crystal; space group; case; theory; B0 [GPa]; experimental value
4H diamond (carbon); -; -; PBEsol; 452; C (diamond, Fd-3m): bulk modulus 420 GPa (single crystal)
B2 PdCu; -; -; r2SCAN; 173; -
potassium fluoride (KF); Fm-3m; at 10 GPa; PET-OMAD-S (machine-learned potential); 76; KF (Fm-3m) at ambient pressure: bulk modulus 31.8 GPa
Ti3W3Al2; R32; -; PBEsol; 183; -
Hf2ZrCN2; P-3m1; -; PET-OMat-S (machine-learned potential); 240; -
wurtzite boron phosphide; P63mc; -1.2% (11-20) biaxial strain; PBEsol; 184; unstrained BP (F-43m): bulk modulus 173 GPa
HfNbC2; P4/mmm; 1:1 superlattice; PET-OMAD-S (machine-learned potential); 254; -
Mg4AgAu3; Im-3m; -; PET-OMAD-S (machine-learned potential); 81; -